Computed values

## monoclinic HfZrO4 (space group Pc), pair made of fluorine incorporated on the oxygen sublattice and a missing zirconium atom, an ordered alloy
HSE06 results
remark: F_O–v_Zr can rearrange into a lower defect
transition level (3−/−) above E_v: 1.70 eV
transition level (3−/−) below E_c: 3.88 eV

## triclinic BiNiO(AsO4) (space group P-1), (100) surface plane, terminated by BiO over O, from the bulk band edges
r2SCAN+U results
ionization energy: 6.10 eV

## monoclinic SrGa2O4 (space group P21/c), chlorine incorporated on the oxygen sublattice, site 4e at 0.19 0.72 0.42, in the growth that favours it most
r2SCAN with HSE06 band edges results
remark: further charges may be stable
formation energy in the +1 charge state with the Fermi level at the valence band maximum: -1.83 eV
formation energy in the -1 charge state with the Fermi level at the valence band maximum: 6.98 eV

## rhombohedral La6WO12 (space group R-3), nitrogen incorporated on the oxygen sublattice, site 18f at 0.04 0.86 0.89
r2SCAN with HSE06 band edges results
zero-phonon line for electron capture in charge state 0: 3.32 eV
Franck-Condon shift d_FC for capture of an electron by a center of charge 0: 1.52 eV
average phonon energy for electron capture in charge state 0: 47 meV
S (Huang–Rhys, lower bound) for e⁻ capture at q = 0: 32.5
classical electron capture barrier for charge state 0: 0.53 eV
PL band maximum ħω_max for radiative capture of a CBM electron in charge state 0: 1.80 eV

## TlSe-type InGaTe2, neutral missing tellurium atom, Te-rich
r2SCAN+rVV10 results
remark: Another defect let the crystal relax to a form that is 18 meV per atom lower, so the crystal is unstable at 0 K, and these numbers are for the undistorted form
unrelaxed defect formation energy: 2.75 eV

## zircon-type ScVO4 (space group I41/amd), neutral missing vanadium atom, V-rich
r2SCAN results
unrelaxed defect formation energy: 16.75 eV
change in total magnetization: 1 Bohr magnetons

## Sr2InAl3 (space group Cm), (20-1) surface, ending in Sr over Al and Al and, on the other side, ending in Sr over Al and In
r2SCAN results
γ_avg: 0.66 J m⁻²
average tensile surface stress (τ_11 + τ_22)/2: 0.8 N/m

## Ca3Gd4O9 (space group R3)
r2SCAN results
convex hull distance ΔE_hull: 143 meV atom⁻¹
cohesive energy E_c: 6.38 eV per atom
density: 5.92 g/cm3

## (11-20)-oriented hexagonal ZnS surface (space group P63mc), terminated by ZnS over ZnS, from the bulk band edges
r2SCAN results
ionization energy: 6.33 eV
measured: ZnS (phase not stated): ionisation energy 7.5 eV

## Sn5Se6 (space group C2/m), (131) surface, ending in Sn5Se6 over Sn5Se6
r2SCAN+rVV10 results
isotropic surface stress f (tensile positive): 0.0 N/m

## CaSi(BO3)2 (space group R-3), interstitial O
r2SCAN with HSE06 band edges results
double acceptor level (2−/−) above E_v: 3.97 eV
double acceptor level (2−/−) below E_c: 3.89 eV

## tetragonal AgZn2GaSe4 (space group I-42m), silver-on-zinc antisite defect, in the growth that favours it most
r2SCAN with HSE06 band edges results
E_form (E_F at midgap): 0.20 eV

## Pb3SnTe4 (space group Pm-3m), (100) surface, ending in Pb2Te2 over PbSnTe2, from the bulk band edges
HSE06 results
E_vac − E_CBM: 3.48 eV

## cubic MgCd3O4 (space group P-43m), fluorine incorporated on the oxygen sublattice
r2SCAN with HSE06 band edges results
donor level (0/+) above E_v: 1.80 eV
donor level (0/+) below E_c: 0.03 eV

## AlN, aluminum-on-nitrogen antisite defect
r2SCAN with HSE06 band edges results
N_unpaired (q = +4): 0.00
N_unpaired (q = +2): 0.00
N_unpaired (q = +1): 3
N_unpaired (q = 0): 2
N_unpaired (q = -1): 1
N_unpaired (q = -2): 0.00

## tetragonal BaPr2Sc2O7 (space group P42/mnm), zirconium incorporated on the praseodymium sublattice
r2SCAN with HSE06 band edges results
number of unpaired non-4f electrons (q = +1): 0.00
number of unpaired non-4f electrons (q = 0): 1
number of unpaired non-4f electrons (q = -1): 0.00